Computed values

[DD-PBE0 on HSE06 geometries] zinc-blende GaAs (F-43m), W on Ga's site, charge 0, spin 1/2, about D2d symmetry, nucleus: W with 4 As at 2.45 Å, part of the defect and with the most spin (remark: transition-metal guests' couplings missed their lab check; the ground state is unsure; the orbital term is left out, and may be large; the isotropic part lacks core polarization): axial hyperfine parameter b for ¹⁸³W (with A∥ = a + 2b) = 20.5 MHz
[r²SCAN on HSE06 geometries] zinc-blende SiGe (F-43m, cubic), W(Si) center, an ordered alloy, charge 0, spin 1, about Td symmetry, nucleus: W with 4 Ge at 2.48 to 2.49 Å, part of the defect and with the most spin (remark: transition-metal guests' couplings missed their lab check; the orbital term is left out, and may be large; the isotropic part lacks core polarization; in a test radical the isotropic part was over 25% off the all-electron value): axial hyperfine parameter b for ¹⁸³W (with A∥ = a + 2b) = 0.00 MHz